First-principles data

[r2SCAN] CaAl₂C₂ (space group P3̄m1): lowest Γ-point phonon frequency excluding acoustic modes (imaginary reported as negative) = 202.0 cm⁻¹, isotropic average of the lattice thermal conductivity tensor at room temperature = 30.05 W/mK, lattice contribution to the thermal conductivity normal to the c axis at room temperature = 35.19 W/mK, κ_ph ∥ c at room temperature = 19.76 W/mK, mean phonon thermal conductivity κ_ph at room temperature, excluding phonon-isotope scattering = 30.99 W/mK
[vdW-DF3-opt1] CsNaTe (space group P-6m2): lowest Γ-point phonon frequency excluding acoustic modes (imaginary reported as negative) = 51.19 cm⁻¹
[LDA] YAgOS (space group R3̄m): lowest Γ-point phonon frequency excluding acoustic modes (imaginary reported as negative) = 84.45 cm⁻¹
[rigid-ion Morse (force field)] zirconium germanate (space group I4₁/amd): lowest Γ-point phonon frequency excluding acoustic modes (imaginary reported as negative) = 121.7 cm⁻¹
[rVV10] ordered Ti₀.₅Zr₀.₅Se₀.₅Te₁.₅ (space group P3m1): lowest Γ-point phonon frequency excluding acoustic modes (imaginary reported as negative) = 16.68 cm⁻¹
[PBEsol] CuGa₃As₂Te₂ (space group P4̄m2), -0.5% biaxial strain in the (110) plane: lowest Γ-point phonon frequency excluding acoustic modes (imaginary reported as negative) = 47.23 cm⁻¹
[SevenNet-0 (machine-learned potential)] CoSnSi (space group P2₁/m): lowest Γ-point phonon frequency excluding acoustic modes (imaginary reported as negative) = 69.31 cm⁻¹
[PBEsol] AuAlTe₂ (space group I4̄2d): lowest Γ-point phonon frequency excluding acoustic modes (imaginary reported as negative) = 23.49 cm⁻¹
[PET-OMAD-S (machine-learned potential)] ordered In₀.₅Al₀.₅P (space group P4̄m2): lowest Γ-point phonon frequency excluding acoustic modes (imaginary reported as negative) = 58.11 cm⁻¹
[r2SCAN] Mg5S4Se (space group C2/m): lowest Γ-point phonon frequency excluding acoustic modes (imaginary reported as negative) = 114.5 cm⁻¹
[MACE-MPA-0 (machine-learned potential)] PbHg₂ZnTe₄ (space group Pmm2): lowest Γ-point phonon frequency excluding acoustic modes (imaginary reported as negative) = 17.93 cm⁻¹
[HSE06+D3] AlSCl (space group P3m1), +1.5% uniaxial strain along [1-100], other dimensions held: lowest Γ-point phonon frequency excluding acoustic modes (imaginary reported as negative) = 80.57 cm⁻¹
[PBEsol] KNa₂BiBr₆ (space group R3), -0.8% biaxial strain in the (0001) plane: lowest Γ-point phonon frequency excluding acoustic modes (imaginary reported as negative) = 38.97 cm⁻¹
[HSE06] Nb2PdSi2 (space group Immm), -0.75% uniaxial strain along [100]: lowest Γ-point phonon frequency excluding acoustic modes (imaginary reported as negative) = 99.97 cm⁻¹
[r2SCAN] CoNi2Cd3 (space group P4/mmm), on the lattice of CoNi2Ga3: lowest Γ-point phonon frequency excluding acoustic modes (imaginary reported as negative) = 138.7 cm⁻¹
[HSE06] SrTiSb (space group I4/mmm), +1% biaxial strain in the (110) plane: lowest Γ-point phonon frequency excluding acoustic modes (imaginary reported as negative) = 80.52 cm⁻¹
[HSE06] Rb2AuCuSe2 (space group C2/m): lowest Γ-point phonon frequency excluding acoustic modes (imaginary reported as negative) = 24.19 cm⁻¹
[HSE06] NbAl (space group Fd3̄m): lowest Γ-point phonon frequency excluding acoustic modes (imaginary reported as negative) = 211.7 cm⁻¹
[PET-OMat-S (machine-learned potential)] TaZnAg (space group P4/nmm): lowest Γ-point phonon frequency excluding acoustic modes (imaginary reported as negative) = 49.67 cm⁻¹
[PBEsol] cadmium oxide (space group R3m), +2% uniaxial strain along [0001], other dimensions held: lowest Γ-point phonon frequency excluding acoustic modes (imaginary reported as negative) = 45.80 cm⁻¹
[PET-OMAD-S (machine-learned potential)] Ag₂CdGeS₂Se₂ (space group Fmm2): lowest Γ-point phonon frequency excluding acoustic modes (imaginary reported as negative) = 30.25 cm⁻¹, isotropic average of the lattice thermal conductivity tensor at room temperature = 0.619 W/mK, mean phonon thermal conductivity κ_ph at room temperature, excluding phonon-isotope scattering = 0.622 W/mK
[GFN1-xTB (tight binding)] In₆P₂As₃Sb (space group P4̄m2): lowest Γ-point phonon frequency excluding acoustic modes (imaginary reported as negative) = -26.73 cm⁻¹
[MACE-MPA-0 (machine-learned potential)] ordered Mg₀.₂₅Hg₀.₇₅S (space group P3m1), +2.25% shear strain between [1-100] and [0001]: lowest Γ-point phonon frequency excluding acoustic modes (imaginary reported as negative) = 21.99 cm⁻¹
[r2SCAN] Al₇P₂As₄Sb (space group R3m): lowest Γ-point phonon frequency excluding acoustic modes (imaginary reported as negative) = 39.90 cm⁻¹, isotropic average of the lattice thermal conductivity tensor at room temperature = 37.41 W/mK, lattice contribution to the thermal conductivity normal to the c axis at room temperature = 45.69 W/mK, κ_ph ∥ c at room temperature = 20.86 W/mK, mean phonon thermal conductivity κ_ph at room temperature, excluding phonon-isotope scattering = 37.63 W/mK